Simulation summary

LiLa2HO3 (space group Immm), (101) surface, ending in half a plane of LiO over O, from the bulk band edges by HSE06 => ionisation energy 4.75 eV
AlPS₄ (space group P222, #16), (0 0 1) slab, outermost layer 2 S, subsurface AlP and 2 S, from the bulk band edges by r2SCAN+rVV10 => ionisation energy 6.36 eV
MgSe (space group R3m), (10-14) surface, ending in Mg over Se, from the bulk band edges by HSE06 => ionisation energy 7.11 eV
trigonal Li₂ZrF₆, (10-11) slab, outermost layer F, subsurface F, from the bulk band edges by r2SCAN => ionisation energy 10.61 eV
Cs₃As₅O₉ (space group P31m, #157), (11-20) slab, outermost layer 2 Cs, subsurface 2 O, from the bulk band edges by HSE06 => ionisation energy 4.84 eV
Cu₂Ga₂TeSe₃ (space group C2, #5), (1 1 0) slab, outermost layer Se, subsurface Ga and Se, from the bulk band edges by r2SCAN => ionisation energy 5.13 eV
zinc blende BeSe, (1 1 0) slab, outermost layer BeSe, subsurface BeSe, from the bulk band edges by r2SCAN => ionisation energy 6.18 eV
SnS2 (space group Fd-3m), (100) surface, ending in SnS2 over SnS2, from the bulk band edges by HSE06 => ionisation energy 7.11 eV; vs observed: SnS2 (P-3m1): ionisation energy 6.44 eV (single crystal, 300 K, slight surface contamination, possible band bending, XPS)